crystal & space group & method & result \\
\hline
Na2Co(HPO3)2 & P212121 & r²SCAN+U and HSE06 & elastic modulus c$_{44}$ 30.5 GPa; elastic modulus c$_{55}$ 21.3 GPa; elastic modulus c$_{66}$ 33.6 GPa \\
BaFe$_{2}$F$_{8}$ & C2, monoclinic & r²SCAN+U and HSE06 & elastic modulus c$_{46}$ -15.1 GPa \\
ordered CuBSe$_{1.5}$S$_{0.5}$ & C2, monoclinic & r2SCAN & elastic modulus c$_{46}$ -3.3 GPa \\
AgInTeSe & Cc & r²SCAN+rVV10 and r²SCAN & elastic modulus c$_{11}$ 68.8 GPa; elastic modulus c$_{12}$ 32.9 GPa; elastic modulus c$_{13}$ 43.5 GPa; elastic modulus c$_{22}$ 70.5 GPa; elastic modulus c$_{23}$ 44.4 GPa; elastic modulus c$_{33}$ 58.6 GPa \\
wurtzite-stannite Cu$_{2}$CdGeS$_{4}$ & - & r2SCAN & elastic modulus c$_{44}$ 24.8 GPa; elastic modulus c$_{55}$ 25.7 GPa; elastic modulus c$_{66}$ 27.2 GPa \\
Nd$_{3}$NiAlS$_{7}$ & P6$_{3}$, hexagonal & r²SCAN and HSE06 & elastic modulus c$_{11}$ 109 GPa; elastic modulus c$_{12}$ 33.7 GPa; elastic modulus c$_{13}$ 50.9 GPa; elastic modulus c$_{33}$ 89.0 GPa; elastic modulus c$_{44}$ 37.8 GPa \\
AgZn$_{2}$GaS$_{4}$ & I-42m, tetragonal & r2SCAN & elastic modulus c$_{11}$ 99.3 GPa; elastic modulus c$_{12}$ 63.0 GPa; elastic modulus c$_{13}$ 63.4 GPa; elastic modulus c$_{33}$ 95.0 GPa; elastic modulus c$_{44}$ 38.2 GPa; elastic modulus c$_{66}$ 40.6 GPa \\
La$_{3}$MgAlS$_{7}$ & P6$_{3}$, hexagonal & r2SCAN & elastic modulus c$_{11}$ 110 GPa; elastic modulus c$_{12}$ 35.8 GPa; elastic modulus c$_{13}$ 46.0 GPa; elastic modulus c$_{33}$ 66.3 GPa; elastic modulus c$_{44}$ 37.1 GPa \\
Pb$_{3}$ZrTi$_{2}$O$_{9}$ & Cm, monoclinic & r2SCAN & elastic modulus c$_{44}$ 69.4 GPa; elastic modulus c$_{55}$ 24.0 GPa; elastic modulus c$_{66}$ 45.0 GPa; elastic modulus c$_{15}$ 29.5 GPa; elastic modulus c$_{25}$ -10.8 GPa; elastic modulus c$_{35}$ 37.5 GPa \\
ordered Ba$_{0.75}$Sr$_{0.25}$MgF$_{4}$ & Cm, monoclinic & r2SCAN & elastic modulus c$_{11}$ 85.3 GPa; elastic modulus c$_{12}$ 47.2 GPa; elastic modulus c$_{13}$ 40.7 GPa; elastic modulus c$_{22}$ 149 GPa; elastic modulus c$_{23}$ 57.7 GPa; elastic modulus c$_{33}$ 90.2 GPa \\
MgTi$_{2}$VO$_{6}$ & R3, rhombohedral & r²SCAN+U and HSE06 & elastic modulus c$_{15}$ 3.9 GPa \\
YFe(AsO4)2 & I-4m2 & r²SCAN+U and HSE06 & elastic modulus c$_{11}$ 234 GPa; elastic modulus c$_{12}$ 52.0 GPa; elastic modulus c$_{13}$ 111 GPa; elastic modulus c$_{33}$ 339 GPa; elastic modulus c$_{44}$ 65.2 GPa; elastic modulus c$_{66}$ 27.8 GPa \\
YCuTe$_{2}$ & P3m1, trigonal & r²SCAN+rVV10 and r²SCAN & elastic modulus c$_{11}$ 101 GPa; elastic modulus c$_{12}$ 39.3 GPa; elastic modulus c$_{13}$ 35.2 GPa; elastic modulus c$_{33}$ 96.5 GPa; elastic modulus c$_{44}$ 23.4 GPa; elastic modulus c$_{14}$ 8.4 GPa \\
Nd$_{3}$CuSiS$_{7}$ & P6$_{3}$, hexagonal & r2SCAN & elastic modulus c$_{11}$ 126 GPa; elastic modulus c$_{12}$ 42.0 GPa; elastic modulus c$_{13}$ 50.3 GPa; elastic modulus c$_{33}$ 109 GPa; elastic modulus c$_{44}$ 37.7 GPa \\
Na$_{5}$Sm$_{4}$Si$_{4}$O$_{16}$F & I-4, tetragonal & r2SCAN & elastic modulus c$_{16}$ -2.4 GPa \\
Hg2GeSe4 & I-4 & r²SCAN+rVV10 and r²SCAN & elastic modulus c$_{11}$ 58.4 GPa; elastic modulus c$_{12}$ 38.5 GPa; elastic modulus c$_{13}$ 28.7 GPa; elastic modulus c$_{33}$ 46.1 GPa; elastic modulus c$_{44}$ 21.7 GPa; elastic modulus c$_{66}$ 33.0 GPa \\
InPSe2S2 & C2 & r²SCAN+rVV10 and r²SCAN & elastic modulus c$_{11}$ 34.6 GPa; elastic modulus c$_{12}$ 24.9 GPa; elastic modulus c$_{13}$ 10.3 GPa; elastic modulus c$_{22}$ 36.7 GPa; elastic modulus c$_{23}$ 21.6 GPa; elastic modulus c$_{33}$ 44.3 GPa \\
MoO(PO$_{4}$) & Cc, monoclinic & r²SCAN+U and HSE06 & elastic modulus c$_{44}$ 28.7 GPa; elastic modulus c$_{55}$ 76.9 GPa; elastic modulus c$_{66}$ 48.2 GPa; elastic modulus c$_{15}$ -67.2 GPa; elastic modulus c$_{25}$ 1.7 GPa; elastic modulus c$_{35}$ -24.9 GPa \\
NaGdCoWO6 & P21 & r²SCAN+U and HSE06 & elastic modulus c$_{11}$ 225 GPa; elastic modulus c$_{12}$ 104 GPa; elastic modulus c$_{13}$ 101 GPa; elastic modulus c$_{22}$ 227 GPa; elastic modulus c$_{23}$ 104 GPa; elastic modulus c$_{33}$ 221 GPa \\
GaAlSe$_{3}$ & Cmc2$_{1}$, orthorhombic & r²SCAN+rVV10 and r²SCAN & elastic modulus c$_{44}$ 5.0 GPa; elastic modulus c$_{55}$ 36.7 GPa; elastic modulus c$_{66}$ 15.6 GPa \\
β-NaFeO2-type MgSiN$_{2}$ & - & r2SCAN & elastic modulus c$_{11}$ 332 GPa; elastic modulus c$_{12}$ 151 GPa; elastic modulus c$_{13}$ 76.4 GPa; elastic modulus c$_{22}$ 322 GPa; elastic modulus c$_{23}$ 118 GPa; elastic modulus c$_{33}$ 341 GPa \\
orthorhombic BeSiN2 & Pna21 & r2SCAN & elastic modulus c$_{11}$ 528 GPa; elastic modulus c$_{12}$ 125 GPa; elastic modulus c$_{13}$ 79.6 GPa; elastic modulus c$_{22}$ 490 GPa; elastic modulus c$_{23}$ 78.7 GPa; elastic modulus c$_{33}$ 543 GPa \\
HgZn$_{2}$Se$_{3}$ & Cc, monoclinic & r²SCAN+rVV10 and r²SCAN & elastic modulus c$_{44}$ 19.6 GPa; elastic modulus c$_{55}$ 19.3 GPa; elastic modulus c$_{66}$ 26.2 GPa; elastic modulus c$_{15}$ 9.1 GPa; elastic modulus c$_{25}$ -8.5 GPa; elastic modulus c$_{35}$ 0.4 GPa \\
Sn2GeSi & I-42d & r2SCAN & elastic modulus c$_{11}$ 97.1 GPa; elastic modulus c$_{12}$ 40.4 GPa; elastic modulus c$_{13}$ 40.6 GPa; elastic modulus c$_{33}$ 97.1 GPa; elastic modulus c$_{44}$ 49.1 GPa; elastic modulus c$_{66}$ 49.0 GPa \\